Calculated properties

We ran r2SCAN on orthorhombic ZrTi$_2$Pd$_3$Zn$_6$ [No. 44] and found that its average distance from Zr to its 8 nearest neighbors is 2.779 angstrom.